compound, symmetry, system, functional, remark, result
MgZn2O3, Cm, (100)-plane biaxial strain: +2.4%, MACE-MPA-0 (machine-learned potential), -, strain energy 7.430 meV per atom; average in-plane stress (tensile positive) 3.968 GPa
CdZnMn4O8, F222, (001)-plane biaxial strain: -1.5%, MACE-MPA-0 (machine-learned potential), doubtful, strain energy 3.165 meV per atom; average in-plane stress (tensile positive) -2.820 GPa
GeSi5N8, Pm, "+3% uniaxial strain along [010], other dimensions held", PET-MAD-S 1.6 (machine-learned potential), -, strain energy 14.56 meV per atom; axial stress under uniaxial loading (tensile positive) 14.12 GPa
Mg2Cd3HgTe6, Cm, "+3% biaxial strain in the (100) plane, other dimensions held", MACE-MPA-0 (machine-learned potential), -, strain energy 14.09 meV per atom; average in-plane stress (tensile positive) 2.010 GPa
NiAs-type MoN, -, "under biaxial strain of +2% in the (0001) plane, other dimensions fixed", PBEsol, doubtful, strain energy 19.14 meV per atom
alpha-NaVO3, C2/c, +2% biaxial strain in the (001) plane, PBE, -, strain energy 1.270 meV per atom; average in-plane stress (tensile positive) 0.883 GPa
Cd2Hg2SeTe3, R3m, (0001)-plane biaxial strain: +1.5%, Stillinger-Weber (force field), -, strain energy 3.545 meV per atom; average in-plane stress (tensile positive) 1.154 GPa
černýite (Cu2CdSnS4), -, (001)-plane biaxial strain: -2.4%, PBEsol, -, strain energy 6.034 meV per atom; average in-plane stress (tensile positive) -1.891 GPa
SnGeS2Se2, -, "sheet, +1% uniaxial strain along a shortest lattice vector", r2SCAN, -, "strain energy 0.732 meV per atom; σ_2D (uniaxial, tensile positive) 0.676 N/m"
rock-salt AgCl, Fm-3m, "under biaxial strain of +2.4% in the (111) plane, other dimensions fixed", GFN1-xTB (tight binding), -, strain energy 9.454 meV per atom; average in-plane stress (tensile positive) 2.742 GPa
In2GaN3, P-3m1, +2.25% biaxial strain in the (10-10) plane, GFN1-xTB (tight binding), -, strain energy 8.215 meV per atom; average in-plane stress (tensile positive) 4.319 GPa
FeCo9, P-6m2, "+4.5% uniaxial strain along [1-100], other dimensions held", MEAM (force field), -, strain energy 19.89 meV per atom; axial stress under uniaxial loading (tensile positive) 12.10 GPa